Simulation summary

Compound	System	Theory	Remark	Lowest of the three vibrational frequencies of Si (host atoms fixed) [cm^-1]	Wavenumber ν̃ of the second highest of three localised silicon vibrations in a static lattice [cm^-1]	Vibrational wavenumber of Si in the frozen host (highest of its three modes) [cm^-1]
subsurface interstitial Si in stepped Rh(211)	1.4 Si atoms/nm², most stable site 2.15 to 4.3 Å deep	rev-vdW-DF2	metastable, as a structure with a displaced host atom lies over 1 eV lower	447	457	491